At the r2SCAN+rVV10 level, GeSbTe₃ in R3̄, rhombohedral (remark: without LO-TO splitting) shows a highest-frequency Γ mode without LO–TO splitting of 290 1/cm.

At the r2SCAN+SOC level, conduction-band electrons in Sr₂IrNbO₆ in C2/m, monoclinic shows a 900 K Seebeck coefficient when doped to 1e+18 carriers per cubic centimeter of -715 μV K⁻¹, a 900 K Seebeck coefficient when doped to 1e+19 carriers per cubic centimeter of -520 μV K⁻¹, a 900 K Seebeck coefficient when doped to 1e+20 carriers per cubic centimeter of -323 μV K⁻¹ and a 900 K Seebeck coefficient when doped to 1e+21 carriers per cubic centimeter of -134 μV K⁻¹.